Calculated properties

An In atom (bonded to 6 O at 2.15 to 2.32 Å) in InGaZnO<sub>4</sub> (amorphous, low density, 5.53 g/cm³) (quenched sample no. 4, free of defects) was studied in DFT-r2SCAN (remark: such values missed their lab check, which had only other elements; a learned potential made the glass), where its ¹¹⁵In NMR quadrupolar coupling parameter C_Q equals 120 MHz and its asymmetry η<sub>Q</sub> of the quadrupole coupling tensor equals 0.31.
An In atom (bonded to 6 O at 2.14 to 2.36 Å) in amorphous In-Zn-O with In:Zn = 1:3 (quenched sample no. 4, free of defects) was studied in HSE06 on r2SCAN geometries (remark: such values missed their lab check, which had only other elements; a learned potential made the glass), where its ¹¹⁵In NMR quadrupolar coupling parameter C_Q equals -186 MHz.
An In atom (bonded to 5 O at 2.05 to 2.25 Å) (the higher in coupling of 2 such) in non-crystalline In–Ga–Zn oxide with [In]:[Ga]:[Zn] = 4:2:3 (quenched sample no. 6, free of defects) was studied in LAK on r2SCAN geometries (remark: such values missed their lab check, which had only other elements; a learned potential made the glass), where its ¹¹⁵In NMR quadrupolar coupling parameter C_Q equals 204 MHz.
An In atom (bonded to 6 O; 3.81 Å from the defect) at an O vacancy (charge +2; the missing O was bonded to 3 In and 1 Ga; nearest metals In at 2.4 Å, In at 2.4 Å, In at 2.7 Å, Ga at 3.0 Å and Ga at 3.5 Å) in amorphous In-Ga-O with In:Ga = 3:1 was studied in DFT-r2SCAN (remark: such values missed their lab check, which had only other elements; a learned potential made the glass; includes a lasting rearrangement of the glass; the sign means little, as η is near 1), where its ¹¹⁵In NMR quadrupolar coupling parameter C_Q equals 149 MHz and its asymmetry η<sub>Q</sub> of the quadrupole coupling tensor equals 0.98.